First-principles data

At the r2SCAN level, Ga₄PdPt₂Sr (space group R3̄m, rhombohedral) shows an ωp of 5.07 eV, a root-mean-square Fermi velocity of 7.87 ×10⁵ m/s, a product of resistivity and mean free path of 16.5 ×10⁻¹⁶ Ω m², a smallest intraband plasma frequency of 2.38 eV, a largest intraband plasma frequency of 5.97 eV and a ρλ product along the best axis of 12.2 ×10⁻¹⁶ Ω m².
At the r2SCAN level, Al₂₃Gd₄Ni₆ (space group C2/m, monoclinic) shows a PDOS(EF) of gadolinium 5d orbitals per eV per atom of Gd of 0.41, a PDOS(EF) of gadolinium 4f orbitals per eV per atom of Gd of 0.043, a PDOS(EF) of nickel 3d orbitals per eV per atom of Ni of 0.19 and a PDOS(EF) of aluminum 3p orbitals per eV per atom of Al of 0.17.
At the r2SCAN level, La2Pd4Ge3Sb (space group P-4m2) (remark: metallic, and in good metals electrons carry most of the heat) shows a B/G of 3.82, a longitudinal wave speed cL of 4.18 km s⁻¹, a speed of sound (transverse waves) of 1.84 km s⁻¹, a vm of 2.08 km s⁻¹, a Debye temperature (ΘD) of 226 K and a glass limit of κ_lat of 0.59 W/m·K.
At the r2SCAN level, AsHfPt₅ (space group P4/mmm, tetragonal) shows an Im ε_inter at ħω = 3 eV of 20 and an Im ε_inter at ħω = 5 eV of 11.
According to r2SCAN, Ca₂NpO₆Y (space group R3, rhombohedral) has an energy above the hull (EAH) of 50 meV/atom, an E_coh per atom of 6.43 eV/atom, a ρ_calc of 5.72 g/cm³ and a formation energy E_f calculated with spin–orbit coupling (SOC) of -3.475 eV/atom.
At the r2SCAN+rVV10 level, BaTe₅ (space group Cmmm, orthorhombic) shows an energy width ΔE of the hyperbolic window of 0.00 eV and an average imaginary part of the interband relative permittivity (800–2500 nm) of 34.
At the r2SCAN level, Mg2Zn3Ga8 (space group C2/m) shows a spectral reflectance R(λ) at 450 nm of 75 %, a spectral reflectance R(λ) at 550 nm of 74 %, a spectral reflectance R(λ) at 633 nm of 73 % and a spectral reflectance R(λ) at 650 nm of 72 %.
At the r2SCAN level, Zr2TiS4 (space group C2/m) shows a PDOS(EF) of zirconium 4d orbitals per eV per atom of Zr of 0.66, a PDOS(EF) of titanium 3d orbitals per eV per atom of Ti of 0.92 and a PDOS(EF) of sulfur 3p orbitals per eV per atom of S of 0.068.